In substituting for Si at the Ti5Si3(0001)/Si(111) interface, impurity sheet density 1.95×10¹⁴ cm⁻² | hybrid DFT (HSE06) (remark: another sort of site lies lower; an idealized interface; the same calculation in r2SCAN failed its lab check) | electron barrier 0.68 eV | hole barrier 0.48 eV